First-principles data

crystal  space group  system  method  result
ordered inverse spinel Zn$_2$SnO$_4$  P4$_1$22  substitutional Y on the Sn site  r2SCAN meta-GGA  minimum Y–O interatomic distance in charge state +1 2.17 angstrom; Δr(Y) from the lattice site, q = +1 0.29 angstrom; minimum Y–O interatomic distance in charge state 0 2.15 angstrom; Δr(Y) from the lattice site, q = 0 0.09 angstrom; minimum Y–O interatomic distance in charge state -1 2.18 angstrom; Δr(Y) from the lattice site, q = -1 0.11 angstrom
ordered Mg$_{0.5}$Zn$_{0.5}$O  Pmc2$_1$  substitutional Y on the Zn site, an ordered alloy  HSE06 hybrid DFT  minimum Y–O interatomic distance in charge state +1 2.11 angstrom; Δr(Y) from the lattice site, q = +1 0.12 angstrom